Computed values

At the DFT (r²SCAN) level, BiFeO6PbTi (R3) (start: r²SCAN) shows a r²SCAN bandgap before the G₀W₀ correction of 1.92 eV.